DFT results

An O atom (of a hydroxyl; neighbours Ga at 1.96 Å (which has 4 O), Zn at 2.16 Å (4 O), Ga at 2.17 Å (5 O); H at 0.984 Å; 0.98 Å from the defect) at interstitial H (charge -1; as a hydroxyl; nearest metals Zn at 2.3 Å, Ga at 2.3 Å, Ga at 2.5 Å, Ga at 2.6 Å and Zn at 2.9 Å) in amorphous form of InGaZnO4 was studied in LAK ΔSCF on r2SCAN geometries (remark: a learned potential made the glass; it may ionize in a larger cell; metals trap two of the electrons, and in HSE06 such forms are almost never as stable as charge +1; without the cell's charged background, about 0.2 eV higher per unit of positive charge), where its O 1s core-level shift (CLS) from the mean O binding energy in the pristine film equals 1.10 eV.
Within r2SCAN ΔSCF on r2SCAN+rVV10 geometries, an O atom (in C6H19AlHfN3O2; bonded to Al and Hf) of the adsorbed product of the step Al-O-H* + Hf(NMe2)4 → Al-O-Hf(NMe2)3* + HNMe2 (earlier: AlMe3 monomer binds at O-H and loses Me as CH4, then H2O replaces the grafted group's Me with OH, releasing CH4 (twice)) on α-cristobalite SiO2(101) surface with 4.9 single silanol groups per nm² (coverage = 0.61/nm2) (remark: not checked against measurements; the product may have lower forms) is found to have a ΔEB(O 1s) relative to O bound to 2 H in H2O(g) of -3.89 eV, an initial-state term of ΔEB(O 1s) relative to O attached to 2 H in H2O gas of -0.62 eV and a final-state contribution to the O 1s core-level shift relative to O bonded to 2 H in gas-phase H2O of -3.27 eV.